Computed values

Within r2SCAN with HSE06's shift, a-HfO$_2$–Al$_2$O$_3$–La$_2$O$_3$ (71.8 mol% HfO$_2$, 22.4 mol% Al$_2$O$_3$, 5.8 mol% La$_2$O$_3$) (remark: a learned potential made the glass) is found to have a computed optical band gap (Tauc) of 5.624 eV and a refractive index at a wavelength of 633 nm of 1.966. Within r2SCAN with HSE06's shift, a-Ge$_{18}$Te$_{27}$Se$_{29}$S$_{26}$ (at.%) (remark: a learned potential made the glass; this method failed a lab check: Tauc gap, between like materials) is found to have a computed optical band gap (Tauc) of 1.024 eV. a-Si$_{0.54}$Al$_{0.23}$Zr$_{0.23}$O$_{1.64}$N$_{0.16}$ was studied in r2SCAN with HSE06's shift (remark: a learned potential made the glass), where its computed optical band gap (Tauc) equals 4.964 eV and its refractive index at a wavelength of 633 nm equals 1.731. Within r2SCAN with HSE06's shift, a-SiO$_2$–Na$_2$O (86.4 mol% SiO$_2$, 13.6 mol% Na$_2$O) (remark: a learned potential made the glass) is found to have a computed optical band gap (Tauc) of 6.442 eV and a refractive index at a wavelength of 633 nm of 1.492. a-HfO$_2$–Y$_2$O$_3$–Ta$_2$O$_5$–ZrO$_2$ (50.3 mol% HfO$_2$, 14.8 mol% Y$_2$O$_3$, 14.2 mol% Ta$_2$O$_5$, 20.6 mol% ZrO$_2$) was studied in r2SCAN with HSE06's shift (remark: a learned potential made the glass), where its computed optical band gap (Tauc) equals 4.941 eV and its refractive index at a wavelength of 633 nm equals 2.103. Within r2SCAN with HSE06's shift, a-Al$_2$O$_3$–P$_2$O$_5$–B$_2$O$_3$ (60 mol% Al$_2$O$_3$, 28 mol% P$_2$O$_5$, 12 mol% B$_2$O$_3$) (remark: a learned potential made the glass) is found to have a computed optical band gap (Tauc) of 6.862 eV and a refractive index at a wavelength of 633 nm of 1.568. Within r2SCAN with HSE06's shift, amorphous Ge37Ga14Te49 (remark: a learned potential made the glass; this method failed a lab check: Tauc gap, between like materials) is found to have a computed optical band gap (Tauc) of 0.551 eV. a-SnO$_2$-In$_2$O$_3$-ZnO (molar ratio 57.1:14.3:28.6) was studied in r2SCAN with HSE06's shift (remark: a learned potential made the glass), where its computed optical band gap (Tauc) equals 2.153 eV and its refractive index at a wavelength of 633 nm equals 2.093. Within r2SCAN with HSE06's shift, a-Si$_{0.53}$Ca$_{0.27}$Al$_{0.2}$O$_{1.13}$N$_{0.34}$ (remark: a learned potential made the glass) is found to have a computed optical band gap (Tauc) of 5.474 eV and a refractive index at a wavelength of 633 nm of 1.713. a-Zr$_{0.9}$Al$_{0.1}$O$_{1.08}$N$_{0.58}$ was studied in r2SCAN with HSE06's shift (remark: a learned potential made the glass), where its computed optical band gap (Tauc) equals 3.239 eV and its refractive index at a wavelength of 633 nm equals 2.453. Within r2SCAN with HSE06's shift, a-ZnO–SnO$_2$–WO$_3$ (52 mol% ZnO, 37 mol% SnO$_2$, 11 mol% WO$_3$) (remark: a learned potential made the glass) is found to have a computed optical band gap (Tauc) of 3.123 eV and a refractive index at a wavelength of 633 nm of 2.064. amorphous Sb25Si20Ge13Se42 was studied in r2SCAN with HSE06's shift (remark: a learned potential made the glass; this method failed a lab check: Tauc gap, between like materials), where its computed optical band gap (Tauc) equals 0.944 eV. a-Si$_{0.53}$Al$_{0.4}$Ba$_{0.07}$O$_{1.48}$N$_{0.16}$ was studied in r2SCAN with HSE06's shift (remark: a learned potential made the glass), where its computed optical band gap (Tauc) equals 6.021 eV and its refractive index at a wavelength of 633 nm equals 1.614. Within r2SCAN with HSE06's shift, amorphous As40Se60 (remark: a learned potential made the glass; this method failed a lab check: Tauc gap, between like materials) is found to have a computed optical band gap (Tauc) of 1.571 eV. Within r2SCAN with HSE06's shift, a-HfO$_2$–La$_2$O$_3$–Al$_2$O$_3$ (75 mol% HfO$_2$, 21.9 mol% La$_2$O$_3$, 3.1 mol% Al$_2$O$_3$) (remark: a learned potential made the glass) is found to have a computed optical band gap (Tauc) of 5.475 eV and a refractive index at a wavelength of 633 nm of 2.049. a-Ge$_{34}$As$_{21}$Se$_{45}$ (at.%) was studied in r2SCAN with HSE06's shift (remark: a learned potential made the glass; this method failed a lab check: Tauc gap, between like materials), where its computed optical band gap (Tauc) equals 1.211 eV. Within r2SCAN with HSE06's shift, a-La$_2$O$_3$–TiO$_2$–SiO$_2$ (24.2 mol% La$_2$O$_3$, 46 mol% TiO$_2$, 29.8 mol% SiO$_2$) (remark: a learned potential made the glass) is found to have a computed optical band gap (Tauc) of 4.555 eV and a refractive index at a wavelength of 633 nm of 2.025. amorphous Y40Al35Hf25 oxide was studied in r2SCAN with HSE06's shift (remark: a learned potential made the glass), where its computed optical band gap (Tauc) equals 5.737 eV and its refractive index at a wavelength of 633 nm equals 1.907. amorphous Si50Ba33Ti17 oxide was studied in r2SCAN with HSE06's shift (remark: a learned potential made the glass), where its computed optical band gap (Tauc) equals 4.436 eV and its refractive index at a wavelength of 633 nm equals 1.737. a-As$_5$Sb$_{31}$Te$_{64}$ (at.%) was studied in r2SCAN with HSE06's shift (remark: a learned potential made the glass; this method failed a lab check: Tauc gap, between like materials), where its computed optical band gap (Tauc) equals 0.545 eV. amorphous Sb31As26Se32Te11 was studied in r2SCAN with HSE06's shift (remark: a learned potential made the glass; this method failed a lab check: Tauc gap, between like materials), where its computed optical band gap (Tauc) equals 0.806 eV. amorphous Sb47Te29S24 was studied in r2SCAN with HSE06's shift (remark: a learned potential made the glass; this method failed a lab check: Tauc gap, between like materials), where its computed optical band gap (Tauc) equals 0.700 eV. Within r2SCAN with HSE06's shift, amorphous Si63Sr20Mg17 oxide (remark: a learned potential made the glass) is found to have a computed optical band gap (Tauc) of 5.953 eV and a refractive index at a wavelength of 633 nm of 1.576. amorphous In64W20Ga9Sn7 oxide was studied in r2SCAN with HSE06's shift (remark: a learned potential made the glass), where its computed optical band gap (Tauc) equals 3.337 eV and its refractive index at a wavelength of 633 nm equals 2.079.